{"formula": "Ag₃Ru₄", "sg": "R3̄m, No. 166", "case": "+1% biaxial strain in the (0001) plane", "xc": "r2SCAN", "(0001) out-of-plane strain [%]": -0.656}
{"formula": "Mg₂Al₂MnS₆", "sg": "C2/m, No. 12", "xc": "MACE-MPA-0 (machine-learned potential)", "lowest zone-center optical phonon frequency (negative if imaginary) [cm-1]": 89.91}
{"formula": "LaCrH₆", "sg": "R3̄m, No. 166", "xc": "LDA", "net magnetization [μB/atom]": 0.00}
{"formula": "Hf₄B₃C", "sg": "Pm3̄m, No. 221", "xc": "r²SCAN-L", "electronic DOS in a window of about ±0.2 eV centered on the Fermi energy [states/eV per atom]": 0.475}
{"formula": "GeH₂Cl₂", "sg": "C2/m, No. 12", "xc": "r²SCAN+rVV10", "remark": "doubtful", "unit-cell edge length c [angstrom]": 8.511}
{"formula": "AgCu₃", "sg": "C2/m, No. 12", "case": "-1.2% biaxial strain in the (001) plane", "xc": "r2SCAN", "a-axis length [angstrom]": 8.598, "cell length b [angstrom]": 2.641, "unit-cell edge length c [angstrom]": 4.633, "theoretical density [g/cm^3]": 9.575, "average nearest-neighbor distance [angstrom]": 2.564, "shortest Ag nearest-neighbour distance [angstrom]": 2.623}
{"formula": "Cd₆TiO₈", "sg": "Fm3̄m, No. 225", "case": "at 2 GPa", "xc": "mBEEF", "volume per atom [A^3/atom]": 13.6}
{"formula": "AgCu3Zn4", "sg": "P4/mmm", "xc": "r²SCAN-L", "electronic DOS in a window of about ±0.2 eV centered on the Fermi energy [states/eV per atom]": 0.243}